First-principles data

| formula | symmetry | system | theory | remark | result |
|---|---|---|---|---|---|
| otherwise clean Ge(001)-2×1 | - | reaction PH* → P* + H* (decomposition of an adsorbed fragment; the group's H moves to a surface Ge atom that is two bonds from its site) bridging the two atoms of one dimer (Ge and Ge), 2.56 nm² cell | r2SCAN+rVV10 | not checked against measurements; other bonds change too; the surface rearranged as it relaxed | reaction energy 0.63 eV |
| H loss from cyclo[C(CH2)CCCHCH(O)]* to the surface, giving cyclo[C(CH)CCCHCH(O)]* + H*, on Ir(100) | - | - | rev-vdW-DF2 | not checked against measurements | reaction energy (each species adsorbed separately) 0.26 eV |
| alpha-quartz GeO2 | P3_121, #152 | yttrium–fluorine complex (Y_Ge–F_O), charge -1, spin 1/2, about C1 symmetry, nucleus: Y with 3 O at 2.06 to 2.09 Å and 1 F at 2.16 Å, part of the defect, 3.11 Å from the atom with the most spin | DD-PBE0 on HSE06 geometries | this charge is never the stable one | net spin on the atom (in its Voronoi cell) 0.044 electrons |
| HCOOH* → HCOO* + H* on acac-precovered Mo(110) (2.3 acac/nm²) | - | 1.75 nm² cell, acac: acetylacetonate | r2SCAN+rVV10//rev-vdW-DF2 | the same calculation in rev-vdW-DF2 missed its lab check on clean surfaces' barriers; the layer has a lower arrangement that the search missed; the clean surface's cell may differ in width | energy of the transition state less that on the clean surface, both relative to the gas 0.06 eV |
| second TS in the cleavage of the Ti-N linkage of the Ti(OH)3-NH2 cluster by H3PO4 in water, modelling the surface oxide on an Ti nitride | - | 3 further explicit waters, etchant at 1 mol/L, a path on which the metal first binds the new group; at this point: Ti-N breaks and H transfer | ωB97M-V/SMD//B3LYP-D4 | - | Ti-N Wiberg bond order (bond to the leaving group) 0.14; intrinsic atomic orbital charge on the central Ti 1.47 e; intrinsic atomic orbital charge on the leaving N -0.85 e |
| the reaction AlH(CH3)2Cl* + NiCl* → Al(CH3)2Cl* + NiHCl* on Al-terminated Ni2Al3(10-11) | - | - | optB88-vdW//rev-vdW-DF2 | the same calculation in rev-vdW-DF2 missed its lab check; no saddle was found on the path | energy of the proposed path's top above the separately adsorbed reactants 0.37 eV |
| hydroxylated m-ZrO2(-111) (4.5 μ-OH per nm²) | - | band of the O-H stretch of weakly hydrogen-bonded OH bonded to two Zr (one mode per cell) at the reacting site after the step O-H* + HfCl4 → O-HfCl3* + HCl, 1.3 nm² cell | rev-vdW-DF2 | not checked against measurements; the product may have lower forms | infrared intensity (per cell, field normal to the surface) 11 km/mol |
| m-HfO2 | - | hydrogen–tantalum complex (H_i–Ta_Hf), net spin 1 μB at charge -1 and 2 μB at charge -2, in a metastable form at charge -1 | HSE06 | the pair isn't bound at some charges; such barriers missed their lab check, and real ones can be far lower | classical capture barrier from the configuration-coordinate curves (electron capture at charge -1) 0.05 eV; Marcus capture barrier (electron capture at charge -1) 0.05 eV |
| single Re atom on free-standing monolayer 1H-WSe2 with one Se of the top layer substituted by O | - | - | rev-vdW-DF2 on r2SCAN+rVV10 geometries | the same calculation in r2SCAN+rVV10 missed its lab check; a lower state that displaces an atom of the sheet isn't counted | binding energy (at its deepest site, against the free atom, positive if bound) 2.91 eV; energy relative to an adatom on the pristine sheet (at its deepest site) -1.96 eV |
| In_As near the HfO2/InAs(001) interface with In termination of the InAs | - | 1.1 Å into the InAs from interface 2, the lower cation-terminated (001) face of InAs against HfO2, at a site bonded to 4 In | HISS | one site in one model; a metastable level in HSE06; includes a wider rearrangement of the stack; its depth differs with its charge; the same calculation in HSE06 missed its lab check | transition level above valence band of InAs (+1/0) 0.34 eV |
| Cl-terminated Si0.5Ge0.5(100)-(2×1) with one Cl per dimer atom | - | etch step (*Ge)2SiCl2 + Cl2(g) → (*Ge)SiCl3 + *GeCl (Cl2 breaking the Si-Ge back bond; once the site has reacted with 1 Cl2), at the Si that starts bonded to Cl at 2.03, Cl at 2.09, Ge at 2.37 and Ge at 2.43 Å, whose 2.43 Å bond breaks, 1.22 nm² cell | transition-state theory on RPBE//r2SCAN+rVV10 | r2SCAN+rVV10 missed its lab check on barriers; a lower path may exist; includes the strain of a crowded layer; one random arrangement of the alloy | log10 of the rate of crossing the barrier in s⁻¹ (from the gas at 1 Torr, per free site, 25 °C) -17.7; log10 of the rate of crossing the barrier in s⁻¹ (from the gas at 1 Torr, per free site, 250 °C) -9.1; log10 of the rate of crossing the barrier in s⁻¹ (from the gas at 1 Torr, per free site, 600 °C) -4.4 |
| Hf1 O4 Si1 | I4_1/amd, #141 | silicon–boron complex (Si_Hf–B_Si), in its lowest form at each charge | DD-r2SCAN | not checked against measurements | lowest principal value of the elastic dipole (positive if it expands the crystal) (charge -1, Fermi level at the valence band top) -30.5 eV; middle principal value of the elastic dipole (positive if it expands the crystal) (charge -1, Fermi level at the valence band top) -22.6 eV; highest principal value of the elastic dipole (positive if it expands the crystal) (charge -1, Fermi level at the valence band top) -9.1 eV |